Computed values

Q: What does SevenNet-0 (machine-learned potential) give for rhombohedral ordered Sn$_{0.125}$Si$_{0.375}$Ge$_{0.5}$ (R3m)?
A: The volume is 23.5 Å³/atom.